DFT results

formula; symmetry; system; method; off-diagonal share of the phonon thermal conductivity at 300 K from r2SCAN Boltzmann transport with one atomic species assigned a different mass [%]; four-phonon contribution to the total scattering rate of heat-carrying phonons at 300 K with one element's mass modified (BTE, r2SCAN) [%]; phonon mean free path at 50% cumulative lattice thermal conductivity at 300 K (BTE, r2SCAN, one element's mass changed) [nm]; lattice thermal conductivity along the a axis at 300 K from the Boltzmann transport equation in r2SCAN with the atomic mass of one element changed [W/mK]; κ_l,b (300 K, BTE, r2SCAN, mass substitution on one element) [W/mK]; κ_ph ∥ c (300 K, phonon BTE, DFT-r2SCAN, modified mass for one element) [W/mK]
chalcopyrite cadmium tin diphosphide; I-42d, tetragonal; temperature: 300, mass of: Cd, mass: 24.3; Boltzmann equation in r²SCAN+rVV10, with Cd's mass set to 24.3; 1.00; 12.0; 262.8; 18.77; 18.77; 19.82